| Crystal | Symmetry | System | Theory | Remark | 1/(e·abs(mean R_H)) at 295 K [×10²² cm⁻³] | Hall-effect mobility at 295 K per nm of carrier mean free path [cm²/Vs] |
|---|---|---|---|---|---|---|
| α-ditantalum carbide | P-3m1 | r2SCAN structure | r2SCAN + Boltzmann transport with a constant mean free path | this method missed its lab check | 0.461 | 6.16 |
| Lu3Cu4Si4 | Immm | r2SCAN structure, axes a < b < c | PBEsol + Boltzmann transport with a constant mean free path | the same calculation in r2SCAN missed its lab check; so anisotropic that a polycrystal's value can lie far from the mean | 0.757 | 3.03 |
| Nb7As4 | C2/m | r2SCAN structure, axes b < c < a | PBEsol + Boltzmann transport with a constant mean free path | the same calculation in r2SCAN missed its lab check | 6.92 | 0.405 |
| BaCu2Sb2 | P4/nmm | r2SCAN structure | PBEsol + Boltzmann transport with a constant mean free path | the same calculation in r2SCAN missed its lab check; so anisotropic that a polycrystal's value can lie far from the mean | 1.24 | 2.57 |
| CaAu | Cmcm | r2SCAN structure, axes a < c < b | PBEsol + Boltzmann transport with a constant mean free path | the same calculation in r2SCAN missed its lab check | 11.3 | 0.395 |
| Ni5Ge3 | C2/c | r2SCAN structure, axes c < b < a | HSE06 + Boltzmann transport with a constant mean free path | the same calculation in r2SCAN missed its lab check | 5.49 | 0.791 |
| LuRuB4 | Pbam | r2SCAN structure, axes c < a < b | LAK + Boltzmann transport with a constant mean free path | the same calculation in r2SCAN missed its lab check | 0.976 | 2.05 |
| pyrite-type rhodium diselenide | - | r2SCAN structure | r2SCAN + Boltzmann transport with a constant mean free path | this method missed its lab check | 2.76 | 1.87 |